Calculated properties

[DFT-r2SCAN] orthorhombic CaMg2Sn3 (space group Cmmm): width of hyperbolic range = 0.00 eV, mean interband ε2 from 800 to 2500 nm = 33
[DFT-r2SCAN] tetragonal NbV2Ru (space group P4/mmm): width of hyperbolic range = 0.00 eV, mean interband ε2 from 800 to 2500 nm = 58